Calculated properties

With r2SCAN+SOC, we obtain for the (100) surface of PtRuScSn (I-4m2, No. 119) (thickness t = 10.7 Å) a vacuum work function of 3.98 eV.